Simulation summary

HgS (10$\bar{1}$0) (space group P6$_3$mc, #186), 11.0 Å thick layer by PBE => average nearest-neighbor distance 2.506 angstrom, film thickness measured between the outermost atomic centers 10.49 angstrom, shortest interatomic distance 2.428 angstrom
YNbO$_4$ (001) (space group P2/c, #13), 7.9 Å thick layer by PBEsol => specific surface energy 0.99 J m-2